Simulation summary

Q: What does r2SCAN give for orthorhombic MnFe5B3 (Cmcm, no. 63)?
A: The formation energy from the elements is -0.25 eV atom⁻¹.

Q: What does r2SCAN+rVV10 give for monoclinic MgMnTa2Se6 (P21/m, no. 11)?
A: The mass density is 7.10 g/cm^3, the decomposition energy (negative if stable) is 39 meV/atom, the cohesion energy is 4.82 eV atom⁻¹ and the DOS at EF is 0.24 per eV per atom.

Q: What does PBEsol+DMFT at 600 K with a fixed double counting, paramagnetic give for tetragonal Ti2Fe2Co2SnGe (P-4m2, no. 115) (double counting: fixed, bands: pbesol, kelvin: 600)?
A: The band gap of the paramagnetic state from DMFT is 0.0 eV, the m*/m_DFT from DMFT is 2.09, the linear specific-heat coefficient γ (DMFT, per f.u.) is 60.0 mJ/(mol K²), the largest screened local moment along one axis from paramagnetic DMFT is 0.74 μ_B and the largest instantaneous local magnetic moment along one axis from DMFT is 1.80 μ_B.

Q: What does r2SCAN+rVV10 give for hexagonal Ni3In2 (P63/mmc, no. 194) (no spin)?
A: The mass density is 9.06 g/cm^3, the cohesion energy is 4.16 eV atom⁻¹ and the DOS at EF is 0.285 per eV per atom.

Q: What does r2SCAN give for orthorhombic V3W5Cu2 (Pbcm, no. 57) (remark: the magnetic order is undecided)?
A: The largest atomic magnetic moment is 0.86 μ_B, the net magnetization is 0.04 T, the magnitude of the spin polarisation P at the Fermi energy is 9 % and the energy by which FM order is favored over the best competing order is 1 meV per magnetic atom.

Task: estimate the rev-vdW-DF2 result for tetragonal LaSbS (P4/nmm, no. 129).
Answer: mass density 6.19 g/cm^3, decomposition energy (negative if stable) -79 meV/atom and DOS at EF 0.10 per eV per atom

Task: estimate the r2SCAN result for Be2AlPN4 (Pmn21).
Answer: bulk elastic modulus 229 GPa

Q: What does r2SCAN give for tetragonal Sn7Ge3 (I4/mmm, no. 139)?
A: The formation energy from the elements is 0.23 eV atom⁻¹.

Task: estimate the r2SCAN result for rhombohedral Nb2MoZn6 (R-3m, no. 166).
Answer: formation energy from the elements -0.18 eV atom⁻¹

Task: estimate the r2SCAN result for tetragonal Zr2Co2Cd (P4/mbm, no. 127).
Answer: largest atomic magnetic moment 1.35 μ_B, net magnetization 0.00 T and magnitude of the spin polarisation P at the Fermi energy 0.00 %

Q: What does HSE06 give for monoclinic Ni2V2O7 (C2/c, no. 15)?
A: The magnetization M is 0.00 μ_B/atom.

Q: What does r2SCAN+rVV10 give for In2SnO5 (P-1) (no spin)?
A: The V/N is 12.5 Å³ per atom.